Calculated properties

Calculations on the (110) surface of CuMoO4 [Cmcm] (14.4 Å film) with r2SCAN yield a surface energy per unit area of 2.15 J/m^2.
Calculations on the (110) surface of ScTiCo2 [P4/mmm] (6.3 Å film) with rMS-RPBEl (remark: doubtful: it includes the strain energy of another functional's geometry) yield a surface energy per unit area of 2.01 J/m^2.